MgZnO2 (space group Pmc21), Nb on Zn's site, an ordered alloy
functional: HSE06
remark: a further charge may be stable
highest stable charge q: 3 e
lowest thermodynamically stable charge state: 0.00 e

MgZnSe2 (space group P-4m2), Fe on Zn's site, an ordered alloy
functional: r²SCAN+rVV10 with HSE06 band edges
remark: this method missed its lab check
highest stable charge q: 1 e
lowest thermodynamically stable charge state: 0.00 e

antimonselite (Sb2Se3), interstitial F
functional: HSE06
remark: a lower state may be missing; this method missed its lab check
highest stable charge q: 1 e
lowest thermodynamically stable charge state: -1 e

ordered Ga0.875Al0.125As (space group F-43m, No. 216), Zr-for-Ga substitution, ordered alloy, 24g site, 4 As neighbours at a mean 2.46 Å
functional: r²SCAN with HSE06 band edges
remark: this method missed its lab check
highest stable charge q: 1 e
lowest thermodynamically stable charge state: 0.00 e

ordered AlSb0.5As0.5 (space group P-4m2, No. 115), interstitial Li, chemically ordered alloy
functional: r²SCAN+rVV10 with HSE06 band edges
remark: a lower state may be missing
highest stable charge q: 1 e
lowest thermodynamically stable charge state: 0.00 e

rhombohedral Bi2Se3 (space group R-3m, No. 166), Br-for-Se substitution, 6c site, 3-fold coordinated by bismuth, average site–Bi distance 2.85 Å
functional: HSE06
remark: a further charge may be stable; this method missed its lab check
highest stable charge q: 1 e
lowest thermodynamically stable charge state: 0.00 e

rhombohedral Bi2Te3, Co-for-Bi substitution
functional: DD-RSH-CAM
remark: a further charge may be stable; this method missed its lab check
highest stable charge q: 0.00 e
lowest thermodynamically stable charge state: -1 e

ordered Ga0.25Al0.75P (space group P-43m, No. 215), vanadium-for-Al substitution, chemically ordered alloy
functional: r²SCAN with HSE06 band edges
remark: this method missed its lab check
highest stable charge q: 1 e
lowest thermodynamically stable charge state: -1 e

ferroelectric LiNbO3 (space group R3c, No. 161), vanadium-for-Nb substitution
functional: DD-RSH-CAM
remark: a further charge may be stable; the carriers may be the host's own; a charge may not be stable; this method missed its lab check
highest stable charge q: 4 e

BiSbTe3 (space group P2/m, No. 10), vanadium-for-Bi substitution, chemically ordered alloy
functional: r²SCAN+rVV10 with HSE06 band edges
remark: this method missed its lab check
highest stable charge q: 0.00 e
lowest thermodynamically stable charge state: -1 e

ordered AlSb0.75As0.25 (space group P-43m, No. 215), Cl-for-As substitution, chemically ordered alloy
functional: DD-RSH-CAM
highest stable charge q: 2 e
lowest thermodynamically stable charge state: 0.00 e

ceria (CeO2), Er-for-Ce substitution
functional: r²SCAN with HSE06 band edges
remark: a further charge may be stable; this method missed its lab check
highest stable charge q: 2 e
lowest thermodynamically stable charge state: -1 e